Calculated properties

Task: estimate the DFT (PBEsol) result for Ga_{Pt} in L12 Pt3Mn in Pm-3m, no. 221 (site fraction 1/24).
Answer: N(E) within ~0.4 eV of EF 0.754 states/eV per atom, spin polarisation of the electronic states near the Fermi level 40.91 %, M_tot per cell 33.69 μ_B and maximum atom-resolved spin moment 3.791 μ_B